Computed values

- rutile SnO2 (space group P42/mnm), Pd on Sn's site, in its lowest form at each charge: DD-r²SCAN (remark: the supercell may bias an open shell's anisotropy; not checked against measurements) rate of change of the formation energy with equibiaxial tensile strain in (001), charge +1, Fermi level at the top of the valence band 103 meV/%, ∂E_form/∂ε for [100] uniaxial loading with free lateral relaxation, tensile strain positive, charge +1, Fermi energy at the VBM 20 meV/%
- hafnium silicate (HfSiO4) (space group I41/amd), (Si_Hf–Va_Hf) defect complex, ground-state configuration in each charge state: DFT-HSE06 (remark: the supercell may bias an open shell's anisotropy; not checked against measurements) strain derivative of the formation energy in charge state 0 under tensile biaxial strain in the (001) plane 23 meV/%, dE_f/dε for uniaxial stress ∥ [100] (ε > 0 in tension, q = 0, min. over orientations) -37 meV/%, strain sensitivity of the defect formation energy under [100] uniaxial tensile stress, signed maximum over orientations (q = 0) 59 meV/%
- corundum (alumina), (F_O–Zr_Al) defect complex, ground-state configuration in each charge state: DD-r²SCAN (remark: the supercell may bias an open shell's anisotropy; not checked against measurements) rate of change of the formation energy with equibiaxial tensile strain in (001), charge +1, Fermi level at the top of the valence band -287 meV/%, strain derivative of the defect formation energy for uniaxial stress along [100] (tensile strain positive), charge state +1, E_F at the VBM, minimum over defect orientations -128 meV/%, upper limit over orientations of the formation energy vs. tensile strain slope, uniaxial stress along [100], charge +1, Fermi energy at the valence band edge -72 meV/%
- monoclinic hafnium oxide (space group P21/c), (C_O–Y_Hf) defect complex, ground-state configuration in each charge state: DFT-HSE06 (remark: the supercell may bias an open shell's anisotropy; not checked against measurements) rate of change of the formation energy with equibiaxial tensile strain in (001), charge +2, Fermi level at the top of the valence band -162 meV/%, ∂E_form/∂ε for [100] uniaxial loading with free lateral relaxation, tensile strain positive, charge +2, Fermi energy at the VBM -26 meV/%
- cuprous oxide (Cu2O) (space group Pn-3m), (Na_Cu–H_i) defect complex, ground-state configuration in each charge state: HSEsol (remark: the supercell may bias an open shell's anisotropy; not checked against measurements) biaxial strain coefficient of the defect formation energy ((001) plane, tensile positive), lowest value over all orientations, charge state 0 -34 meV/%, (dE_f/dε_∥)_max over orientations, (001) biaxial strain, tension positive, q = 0 9 meV/%, dE_f/dε for uniaxial stress ∥ [110] (ε > 0 in tension, q = 0, min. over orientations) -20 meV/%, strain sensitivity of the defect formation energy under [110] uniaxial tensile stress, signed maximum over orientations (q = 0) 18 meV/%
- bixbyite indium oxide (space group Ia-3), (Mg_In–N_O) defect complex, ground-state configuration in each charge state: DFT-HSE06 (remark: the supercell may bias an open shell's anisotropy; not checked against measurements) minimum dE_f/dε over defect orientations for biaxial tensile strain in the (001) plane, q = +1, E_F at the VBM -36 meV/%, upper bound over defect orientations of the formation energy change per unit tensile biaxial strain in the (001) plane, charge +1, Fermi level at VBM 62 meV/%, strain derivative of the defect formation energy for uniaxial stress along [110] (tensile strain positive), charge state +1, E_F at the VBM, minimum over defect orientations -17 meV/%, upper limit over orientations of the formation energy vs. tensile strain slope, uniaxial stress along [110], charge +1, Fermi energy at the valence band edge 59 meV/%
- β-gallium oxide (space group C2/m), (Zn_Ga–Zr_Ga) defect complex, ground-state configuration in each charge state: DFT-HSE06 (remark: the supercell may bias an open shell's anisotropy; not checked against measurements) rate of change of the formation energy with equibiaxial tensile strain in (001), charge +1, Fermi level at the top of the valence band -250 meV/%, ∂E_form/∂ε for [100] uniaxial loading with free lateral relaxation, tensile strain positive, charge +1, Fermi energy at the VBM -77 meV/%
- monoclinic zirconia, (Nb_Zr–Y_Zr) defect complex, ground-state configuration in each charge state: DFT-r2SCAN (remark: the supercell may bias an open shell's anisotropy; not checked against measurements) rate of change of the formation energy with equibiaxial tensile strain in (001), charge -1, Fermi level at the top of the valence band -99 meV/%, ∂E_form/∂ε for [100] uniaxial loading with free lateral relaxation, tensile strain positive, charge -1, Fermi energy at the VBM -64 meV/%